First-principles data

Q: What does r2SCAN give for orthorhombic Cu2PbTe3 (Imm2) (P = 2 GPa)?
A: The B0 is 56 GPa.

Task: estimate the SevenNet-0 (machine-learned potential) result for trigonal AuGe4 (P3121) (remark: doubtful: it relaxed to a cell whose proportions differ from the given one's by over 8%).
Answer: atomic volume 20 Å³/atom

Task: estimate the r2SCAN result for rhombohedral Zr2GaB (R-3m) (-0.5% (11-20) biaxial strain).
Answer: lattice constant c 20.27 Å, ρ 6.205 g cm⁻³, average nearest-neighbor distance ⟨dNN⟩ 2.512 Å, smallest first-neighbour distance of zirconium 2.396 Å, maximum distance from Zr to its first-shell neighbors 2.407 Å and εzz (z normal to the (11-20) plane) 0.333 %

Q: What does rigid-ion Morse (force field) give for rhombohedral Mg2Sc3AlO8 (R-3m)?
A: The wavenumber of the lowest-lying optical phonon at the Brillouin zone centre (negative if imaginary) is 181.0 1/cm.

Task: estimate the PBEsol result for monoclinic LuTaSe4 (P2/c) (shear strain of +3.6% between the [001] and [010] directions).
Answer: calculated lowest direct bandgap 0.671 eV

Task: estimate the PBEsol result for CdHg3STe3 (Pmm2).
Answer: isotropic shear modulus μ (Hill approximation) 14.45 GPa, VRH-averaged elastic modulus E 39.16 GPa, Hill-averaged Poisson ratio 0.356, longitudinal sound velocity vl (polycrystalline) 2.963 km s⁻¹, polycrystalline transverse sound velocity 1.403 km s⁻¹ and Debye temperature ΘD from the average sound velocity 148.1 K

Q: What does r2SCAN give for monoclinic GaIn3N2Sb2 (Pm) (uniaxial [001] strain of +1.2%)?
A: The lattice parameter a is 5.798 Å, the b is 3.259 Å, the lattice constant c is 9.074 Å, the ρ is 6.645 g cm⁻³, the average nearest-neighbor distance ⟨dNN⟩ is 2.269 Å and the smallest first-neighbour distance of gallium is 1.959 Å.

Q: What does PBEsol+SOC give for rhombohedral MgLa2CoO6 (R-3) (uniaxial [0001] strain of +1.6%, laterally clamped)?
A: The net magnetic moment μ is 0.1 Bohr magnetons per atom.

Q: What does PBEsol give for orthorhombic WTiIr2O8 (Cmm2) (+0.5% (100) biaxial strain)?
A: The E_strain is 0.826 meV/atom and the mean biaxial stress (tension positive) is 2.769 GPa.

Task: estimate the PBEsol result for trigonal LiAg2TlSe2 (P-3m1).
Answer: E_form -0.4 eV/atom

Task: estimate the BEEF-vdW result for tetragonal Sr4CuO5 (I4/m).
Answer: maximum site-projected spin moment 0.516 Bohr magnetons

Q: What does r2SCAN give for monoclinic InAl2P2Sb (Cm)?
A: The lattice parameter a is 13.60 Å, the b is 4.129 Å, the lattice constant c is 5.852 Å, the ρ is 3.929 g cm⁻³, the average nearest-neighbor distance ⟨dNN⟩ is 2.447 Å and the ∠(a, c) of the conventional cell is 115.0 degrees.